Simulation summary

Compound; Symmetry; System; Functional; Remark; Result; lab value
ZrOsAs; P-62m; (10-10) surface, 17.0 Å film; DFT (r2SCAN); -; work function 3.8 eV; -
HfNi2Ti; #11; (010) facet, 4.0 Å film; hybrid DFT (HSE06); -; calculated band-gap energy 0.0 eV; -
H6Na2O6Pt; #147; nanosheet, 1 layer; HISS+SOC; -; valence band maximum below the vacuum level 6.6 eV; -
PbCd3SeS3; Cm; -; DFT (r2SCAN); -; "hole effective mass m_h* harmonically averaged over directions 0.878 mₑ; Voigt–Reuss–Hill shear modulus 12.12 GPa; E_VRH 32.87 GPa; enthalpy of mixing ΔH_mix from the Cm end members PbCd3S4 and PbCd3Se4 -0.488 meV per atom; polycrystalline Poisson's ratio ν (Hill average) 0.357; longitudinal wave velocity of the polycrystalline aggregate 3.136 km s⁻¹"; -
Co6Fe4GeMn; #44; -; PET-OMat-S (machine-learned potential); -; "Voigt–Reuss–Hill shear modulus 81.65 GPa; E_VRH 211.8 GPa; largest normal-mode wavenumber at the simulation cell's Brillouin-zone center 288.4 cm⁻¹; enthalpy of mixing ΔH_mix from the Immm end members Mn5Co6Ge and Fe5Co6Ge -4.577 meV per atom; polycrystalline Poisson's ratio ν (Hill average) 0.297; longitudinal wave velocity of the polycrystalline aggregate 5.821 km s⁻¹"; -
PtAg5; P-62m; (10-10) surface, 17.0 Å film; DFT (r2SCAN); -; density of states within about 0.2 eV of the Fermi energy 0.277 states/eV per atom; -
Mg2MnNi3; #194; -; DFT-PBEsol; -; "C13 65.66 GPa; C33 247.8 GPa; C44 53.04 GPa; maximum atom-resolved spin moment 2.942 μ_B; polycrystalline Poisson's ratio ν (Hill average) 0.271; longitudinal wave velocity of the polycrystalline aggregate 6.039 km s⁻¹"; -
beta-Cl3CrRb; -; (100) facet, 12.0 Å film; HISS; not the ground state; electron affinity χ 1.5 eV; -
BaSi2; P4332; Zr substituting for Ba, 1 in 8; CAM-B3LYP; doubtful; "calculated widest DOS gap near the Fermi level E_F 2.611 eV; calculated energy gap between occupied and unoccupied states 2.611 eV"; undoped BaSi2 (orthorhombic): band gap 1.3 eV (polycrystal, resistivity vs temperature)
CuAlSe2; P42/m; (101) surface, 12.5 Å film; DFT (LDA); -; valence band maximum below the vacuum level 5.8 eV; -
Ag8AuPt2; #12; (100) facet, 21.0 Å film; r2SCAN+rVV10; -; density of states within about 0.2 eV of the Fermi energy 0.323 states/eV per atom; -
BaCa; #129; (100) facet, 9.3 Å film; r2SCAN+SOC; doubtful: it includes the strain energy of another functional's geometry; surface energy per unit area 0.4 J/m²; -
Al3As3Ga2Sb2; #44; (100) facet, 8.3 Å film; hybrid DFT (HSE06); -; calculated band-gap energy 1.3 eV; -
Ag3Hg2In3Te8; #81; -; DFT (r2SCAN); -; calculated band-gap energy 0.3 eV; -
B2Ir5Mg2Zn; #127; neutral missing boron atom (V_{B}), 40-atom cell; DFT-PBEsol; -; density of states within about 0.4 eV of the Fermi energy 0.489 states/eV per atom; -
F2Fe; #12; -; hybrid DFT (HSE06); "not the ground state; doubtful"; calculated band-gap energy 2.7 eV; -